Simulation summary

## elementary step HF* → F* + H* on C/Mo(110) (C precoverage 11.6 nm⁻²), 1.12 nm² cell
RPBE//rev-vdW-DF2 results
remark: the layer has a lower arrangement that the search missed; the surface itself rearranges; counts from the reactant's rearranged layer; the search may have missed a lower arrangement of the layer; may include a further rebuilding of the surface
transition-state destabilisation relative to the clean surface, both energies referenced to the gas (positive = less stable): 0.15 eV

## reaction Ru(cymene)(tmm)* → Ru(CH2C(CH)CH2)(cymene)* + H* on Ru(0001) precovered with 5.0 H per nm², 1.59 nm² cell, cymene: p-cymene, tmm: trimethylenemethane
optB88-vdW//rev-vdW-DF2 results
remark: the same calculation in rev-vdW-DF2 missed its lab check on clean surfaces' barriers; the search may have missed a lower arrangement of the layer; the clean surface's value is doubtful
transition-state destabilisation relative to the clean surface, both energies referenced to the gas (positive = less stable): 0.20 eV

## reaction Rh(cod)(Cp)* + O* → Rh(cyclo[CH2CH2CHCHCH2CHCHCH])(Cp)* + OH* on Rh(111) precovered with 7.6 O per nm², 1.57 nm² cell, cod: 1,5-cyclooctadiene
RPBE//rev-vdW-DF2 results
remark: the layer rearranges into a higher form than its reference, and a lower one may exist; the search may have missed a lower arrangement of the layer; the clean surface's cell may differ in width; it binds differently on the clean surface
transition-state destabilisation relative to the clean surface, both energies referenced to the gas (positive = less stable): -0.18 eV

## ALD surface step H₂* + F* → HF* + H* on Ir(111) with 7.8 nm⁻² of preadsorbed F, 1.03 nm² cell
rev-vdW-DF2 results
remark: this method missed its lab check on clean surfaces' barriers; it binds differently on the clean surface; the clean surface's value is doubtful
transition-state destabilisation relative to the clean surface, both energies referenced to the gas (positive = less stable): -0.43 eV